BaSrZr₂O₆ in Imm2, No. 44 was studied in hybrid DFT (HSE06), where its theoretical band gap equals 5.05 eV. Y3NiIn3Sn2 in P-62m was studied in hybrid DFT (HSE06), where its theoretical band gap equals 0.00 eV. MnCo₃ in P-6m2, No. 187 was studied in DFT (r2SCAN), where its theoretical band gap equals 0.00 eV. Within HSE06+D3(BJ), a 2D sheet of InGeTe in R-3m, No. 166 (2 layers) is found to have a theoretical band gap of 0.40 eV.